Calculated properties

Task: estimate the r2SCAN ΔSCF on HSE06 geometries result for the mean line of the regular Si atoms inside the amorphous SiO2 on the channel's upper face in a stack of HfO$_2$/SiO$_2$ (Al-doped) on Si(001) (remark: one small model of the interface; the frozen core made Si's shifts 12% too large in test molecules; includes this model's interface dipole).
Answer: core-level Si 2p binding-energy shift (relative to the mean line inside the Si) 3.59 eV

Task: estimate the optB88-vdW//rev-vdW-DF2 result for the elementary step NH$_2$N* + * → NH$_2$* + N* on Ir(111) (remark: the same calculation in rev-vdW-DF2 missed its lab check).
Answer: activation barrier from the adsorbed reactant 0.57 eV

Q: What does r2SCAN give for an O atom (bonded to 1 In, 1 Ga and 1 Zn; 2.92 Å from the defect) at an O vacancy (charge 0; the missing O was bonded to 3 In; nearest metals In at 1.7 Å, In at 2.0 Å, In at 2.6 Å, Zn at 3.3 Å and In at 3.6 Å) in amorphous 3:1:1 indium-gallium-zinc oxide (remark: such values missed their lab check; a learned potential made the glass)?
A: The quadrupole coupling C_Q of ¹⁷O is 3.32 MHz and the field-gradient asymmetry η is 0.49.

Task: estimate the r2SCAN result for a Ga atom (bonded to 5 O; to 4 O without the defect; 3.20 Å from the defect) at an O vacancy (charge +2; the missing O was bonded to 1 In and 2 Ga; nearest metals Ga at 2.3 Å, In at 2.3 Å, Ga at 2.8 Å, Ga at 3.2 Å and Ga at 3.2 Å) in amorphous 1:3:2 indium-gallium-zinc oxide (remark: such values missed their lab check; a learned potential made the glass).
Answer: quadrupole coupling C_Q of ⁷¹Ga -8.8 MHz and field-gradient asymmetry η 0.44

Task: estimate the a collision-limit estimate on r2SCAN-D4//PBE0-D3(BJ) result for the gas-phase reaction Y(iPr-fmd)3 → Y(iPr-fmd)2 + iPr-fmd (iPr-fmd: N,N'-diisopropylformamidinato) (remark: not checked against measurements; the functionals disagree widely).
Answer: log10 of an upper bound on the high-pressure rate constant in s⁻¹ (200 °C) -29.6, log10 of an upper bound on the high-pressure rate constant in s⁻¹ (300 °C) -20.4 and log10 of an upper bound on the high-pressure rate constant in s⁻¹ (400 °C) -13.9

Task: estimate the RPBE//rev-vdW-DF2 result for the reaction N2* → 2 N* on Al-terminated Al3Ti(110).
Answer: energy of the transition state relative to the gas-phase reactant 0.48 eV

Task: estimate the CCSD(T)//ωB97X-D3(BJ) result for the gas-phase abstraction reaction of H atoms with RhCl₃ to give RhCl₂ and HCl (remark: the same calculation in ωB97M-V missed its lab check on transition metals' reaction enthalpies; a ground state's spin is unsure; a large T1 diagnostic).
Answer: reaction enthalpy at 298 K -230.2 kJ/mol

Q: What does r2SCAN give for PtLi$_2$Sb [#216] (r2SCAN structure)?
A: The mean Fermi velocity is 9.09 ×10⁵ m/s.

Task: estimate the PBEsol result for C at the coincidence boundary between Cu (001) and TiN (001) (one solute atom per 0.83 nm², matched at 13:9 surface cells, rotated by 33.7°, TiN strained by 1.5% and 1.5%) (remark: not checked against measurements; an idealized interface, with no sites tried inside the TiN).
Answer: segregation energy from an interstitial site in bulk Cu (negative if bound) (most stable site) -1.26 eV

Task: estimate the PBE0-D3(BJ)//ωB97X-D3(BJ) result for gaseous Y(EtCp) (name: (ethylcyclopentadienyl)yttrium) (remark: a ground state's spin is unsure).
Answer: electronic energy of the triplet relative to the singlet 0.12 eV

Q: What does r2SCAN ΔSCF give for a Ga atom (neighbours O at 1.86, 1.87, 1.92 and 1.93 Å; nearest metal Zn at 2.98 Å; 2.33 Å from the defect) at an O vacancy (charge +2; the missing O was bonded to 2 Ga and 1 Zn; nearest metals Ga at 2.3 Å, Zn at 2.6 Å, Ga at 3.0 Å, Ga at 3.4 Å and Zn at 3.4 Å) in a-InGaZnO$_4$ (remark: not checked against measurements; a learned potential made the glass; without the cell's charged background, about 0.2 eV higher per unit of positive charge)?
A: The core-level Ga 2p binding-energy shift (relative to its element's mean in the defect-free film) is 0.70 eV.

Task: estimate the r2SCAN result for Cl_i defect in an MIM stack, Mo(110)/a-Al$_2$O$_3$/Mo(110) (2.6 Å from the electrode's outer plane at interface 1, 8.9×10¹³ per cm²) (remark: one site in one model; only its sign was checked against measurements).
Answer: shift of the electron barrier (positive if the effective work function rises) 0.20 eV

Task: estimate the HISS result for oxygen vacancy with incorporated hydrogen near the interface between amorphous HfO$_2$ and the amorphous InGaZn$_4$O$_7$ beneath it (6.7 Å into the amorphous InGaZn4O7 from interface 1) (remark: one site in one model; the glass itself may hold the carrier; the passivant doesn't stay bonded at the defect; includes a wider rearrangement of the stack; its depth differs with its charge; the same calculation in HSE06 missed its lab check).
Answer: transition level above valence band of amorphous InGaZn4O7 (+3/+1) 3.35 eV

Task: estimate the RPBE//rev-vdW-DF2 result for CH$_2$NCH$_2$* → CH$_2$N* + CH$_2$* on Si-terminated PtSi(011) (b < a < c) (remark: not checked against measurements).
Answer: reaction energy (each species adsorbed separately) 0.04 eV

Q: What does r2SCAN+rVV10 give for a substrate-free HfO$_2$ film with a thickness of 8 cation layers, cut parallel to the (011) plane of the polar Pca21 crystal (polar axis c, with 1 H2O taken up on each face per 37 Å² cell) (remark: not checked against measurements; sensitive to the arrangement of H; the k-mesh can miss a band edge)?
A: The electron affinity (from the bulk band edge, polarization's positive face) is 0.82 eV and the electron affinity (from the bulk band edge, polarization's negative face) is 3.21 eV.

Task: estimate the LDA result for (Sr, Ta) co-doped anatase TiO$_2$ (1 Sr_Ti + 2 Ta_Ti in 16 f.u.) (lowest arrangement found, stress-free, space group C2, the ideal anatase cell's axes a ≤ b, single domain at 0 K and fixed strain) (remark: the same calculation in r2SCAN+rVV10 missed its lab check).
Answer: mean static permittivity 39.7, static permittivity along a 47.0, static permittivity along b 47.0 and static permittivity along c 25.2

Task: estimate the r2SCAN+rVV10//rev-vdW-DF2 result for the elementary step CH$_3$C(C)O* + * → CH$_2$C(C)O* + H* on Mo(321) (remark: the same calculation in rev-vdW-DF2 missed its lab check).
Answer: activation barrier from the adsorbed reactant 0.61 eV

Q: What does r2SCAN+rVV10 give for a Cl atom (bonded to Al; accepting 2 H bonds from O) of intact adsorbed AlCl on hydroxylated α-Al2O3(0001), with 15.3 bridging OH per nm² (coverage 0.73 per nm²) (remark: partly dissociated, with a bond stretched by over 18%)?
A: The bond length Cl-Al is 2.54 Å, the shortest hydrogen-bond length from H to its acceptor (accepted from O) is 1.99 Å and the height above the adsorbate-free surface's top heavy atom is 2.5 Å.

Q: What does HSE06 (relaxed in HSE06) give for a substitutional nitrogen impurity (N_O) in amorphous In-Ga-Zn-O of composition In:Ga:Zn = 3:2:1 (at an O site originally bonded to Ga at 1.84 Å, In at 2.08 Å, In at 2.11 Å) (remark: a learned potential made the glass; not checked against measurements, and a related check on crystals missed; one site in one model)?
A: The effective correlation energy U is 0.29 eV.

Task: estimate the optB88-vdW//rev-vdW-DF2 result for Ru(CH3C(O)CHC(CH2)O)(acac) adsorbed on Ru(0001) (acac: acetylacetonate) (remark: the same calculation in rev-vdW-DF2 missed its lab check).
Answer: formation energy (against Ru(s), CH4(g), H2O(g) and H2(g)) 8.16 eV

Task: estimate the transition-state theory on r2SCAN-D4//PBE0-D3(BJ) result for the gas-phase reaction SiH3(NMe2) + H2O → SiH3(OH) + HNMe2 (remark: not checked against measurements; the barrier from the reactants' complex may be much higher).
Answer: log10 of the rate per molecule in s⁻¹ under 100 Pa of the co-reactant (200 °C) -3.8, log10 of the rate per molecule in s⁻¹ under 100 Pa of the co-reactant (300 °C) -2.8 and log10 of the rate per molecule in s⁻¹ under 100 Pa of the co-reactant (400 °C) -2.0

Q: What does HSE06 on r2SCAN geometries give for Y_i in amorphous Si$_3$N$_4$ (charge 0, mean over cells' lowest sites) (remark: not checked against measurements; a learned potential made the glass; the guest binds to a flaw of the glass in some cells; an electronic state is unsure; charge or spin leaves the guest in some cells)?
A: The solution energy (against a free Y atom) is -5.01 eV.

Task: estimate the binary-encounter-Bethe (BEB) theory on Hartree-Fock orbitals with an ωB97M-V threshold result for gaseous Pt(PMe3) (name: (trimethylphosphine)platinum) (remark: not checked against measurements; its ionization threshold is unsure; Hartree-Fock's electronic state may differ from DFT's).
Answer: electron-impact ionization rate coefficient (Maxwellian electrons, kT = 2 eV) 1.6e-15 m³/s, electron-impact ionization rate coefficient (Maxwellian electrons, kT = 3 eV) 8.4e-15 m³/s, electron-impact ionization rate coefficient (Maxwellian electrons, kT = 5 eV) 4e-14 m³/s and electron-impact ionization rate coefficient (Maxwellian electrons, kT = 10 eV) 1.7e-13 m³/s

Q: What does HSE06 give for Al-for-Hf substitution in the W(110)/a-HfO$_2$/W(110) stack (excess O: 6.2 nm⁻²) (9.3 Å from the electrode's outer plane at interface 2, in the amorphous HfO2, at a site bonded to 7 O, 8.8×10¹³ per cm²) (remark: one site in one model)?
A: The charge state at the electrode's Fermi level is -1 e, the number of Bader electrons that the electrode gains from the defect is -0.38, the length of the Al atom's shortest bond, to O is 1.77 Å and the Bader charge of the Al atom is 2.56 e.

Q: What does DD-RSH-CAM give for a Re-on-Sc substitution in ordered Sc$_{0.125}$Al$_{0.875}$N [#8] (an ordered alloy) (remark: the carriers may be the host's own; a charge may not be stable)?
A: The highest stable charge is 4 e.

Q: What does RPBE//r2SCAN+rVV10 give for the reaction SnH4(g) → SnH3* + H* (dissociative adsorption) at the two atoms of one dimer (bare Ge and bare Ge) on clean Si(001)-2×1 (2.36 nm² cell) (remark: not checked against measurements)?
A: The adsorption energy before reaction (negative if bound) is -0.11 eV and the reaction energy (from the separated reactants to the product) is -1.24 eV.

Task: estimate the r2SCAN + Boltzmann transport with a constant mean free path result for AuCu3-type Sn$_3$Y [#221] (r2SCAN structure) (remark: this method missed its lab check; the mean Hall coefficient's sign depends on the scattering that is assumed; the bands' parts of the mean Hall coefficient nearly cancel, so unequal scattering could change even its sign).
Answer: ordinary weak-field Hall coefficient at 295 K (negative if electron-like) -0.511 ×10⁻¹⁰ m³/C

Task: estimate the r2SCAN result for a Li-on-In substitution in bixbyite indium sesquioxide [#206] (on the 24d site with 6 O neighbours at a mean 2.19 Å) (remark: this charge state isn't settled).
Answer: distance from the Li atom to its nearest neighbour, O (charge +2) 1.91 Å, displacement of the Li atom from the lattice site (charge +2) 0.55 Å, distance from the Li atom to its nearest neighbour, O (charge +1) 2.02 Å and displacement of the Li atom from the lattice site (charge +1) 0.37 Å

Q: What does PBEsol ΔSCF on r2SCAN+rVV10 geometries give for an O atom (bonded to C and Al) of intact adsorbed Al(OMe)3 on α-cristobalite SiO2(101) with 4.9 single silanols per nm² (coverage 0.61 per nm²) (remark: its lab check passed, but had no case like this)?
A: The core-level O 1s binding energy (from the vacuum level of the adsorbate-free surface, calibrated to one measured line) is 536.88 eV and the core-level O 1s binding-energy shift (relative to the substrate's own line) is -1.06 eV.

Task: estimate the HSE06 on r2SCAN geometries (VASP) result for Zr on Ge's site at the extrinsic stacking fault on (111) in germanium (Ge) [#227] (charge 0) (remark: not checked against measurements; a lower structure may be missing).
Answer: segregation energy (on the site nearest the fault plane, negative if bound) -0.463 eV

Q: What does transition-state theory on HSE06-D3(BJ)//r2SCAN+rVV10 give for the reaction O-H* + MoO2Cl2 → O-MoO2Cl* + HCl (first ligand exchange) on hydroxylated monoclinic-phase ZrO$_2$ ($\bar{1}$11), bridging OH site density 4.5 per nm² (1.33 nm² cell) (remark: r2SCAN+rVV10 missed its lab check on barriers)?
A: The log10 of the rate constant of crossing the barrier in s⁻¹ (from the adsorbed state, 100 °C) is 5.7, the log10 of the rate constant of crossing the barrier in s⁻¹ (from the adsorbed state, 200 °C) is 7.2, the log10 of the rate constant of crossing the barrier in s⁻¹ (from the adsorbed state, 300 °C) is 8.1 and the log10 of the rate constant of crossing the barrier in s⁻¹ (from the adsorbed state, 400 °C) is 8.8.

Task: estimate the RPBE on PBEsol geometries result for Ag on Al's site at the 1/2⟨110⟩ edge dislocation in aluminium (Al) [#225] (Burgers vector 1/2⟨110⟩, line along ⟨112⟩, glide plane (111), one defect per 9.8 Å of line) (remark: the same calculation in r2SCAN missed its lab check; may be wrong, to judge by measurements).
Answer: binding energy to the dislocation (positive if they attract) 0.03 eV